{"compound": "the second transition state in the aqueous cleavage of the Y-O bond of Y(OH)2(H2O)-OY(OH)2(H2O) (a cluster model of Y2O3) by F⁻", "system": "3 further explicit waters, etchant at 1 mol/L, a path on which the metal first binds the new group; at this point: Y-O breaks and H transfer", "method": "ωB97M-V/SMD//B3LYP-D4", "WBI of the Y–O bond to the leaving group": 0.16, "q_IAO(central Y) [e]": 1.43, "IAO charge q(O) of the leaving atom [e]": -0.76}
{"compound": "second transition state in the aqueous cleavage of the Y-O bond of Y(OH)2(H2O)-OSi(OH)3 (a cluster model of a silicate of Y) by H2O2 (keeping its O-O bond)", "system": "3 further explicit waters, etchant at 1 mol/L, a path on which the metal first binds the new group; at this point: Y-O breaks", "method": "ωB97M-V/SMD//B3LYP-D4", "WBI of the Y–O bond to the leaving group": 0.11, "q_IAO(central Y) [e]": 1.42, "IAO charge q(O) of the leaving atom [e]": -1.05}